Computed values

ωB97M-V/C-PCM//B3LYP-D4 gives the aqueous reaction of the OH⁻ ion with Zr(OH)$_{3}$-NH$_{2}$ (a model cluster for the oxidised surface of zirconium nitride) that breaks the Zr–N bond (3 further explicit waters, etchant at 1 mol/L, hydrolysis) (remark: this method missed its lab check; the change with temperature is unreliable; the metal has fewer neighbors than in many solids, so may react far more easily than its film; the metal may hold too few waters; ωB97M-V's barriers on metals are below measured ones) a log10 of the Eyring rate per bond in s⁻¹ (80 °C, 1 mol/L of etchant) of 6.3.
RPBE//rev-vdW-DF2 predicts that WOF$_{4}$ [I4] (remark: not checked against measurements; has imaginary modes) has a harmonic free energy of formation at 200 °C (from solid W and O2 gas at 1 bar and F2 gas at 1 bar) of -2.193 eV/atom, a harmonic free energy of formation at 300 °C (from solid W and O2 gas at 1 bar and F2 gas at 1 bar) of -2.128 eV/atom and a harmonic free energy of formation at 400 °C (from solid W and O2 gas at 1 bar and F2 gas at 1 bar) of -2.065 eV/atom.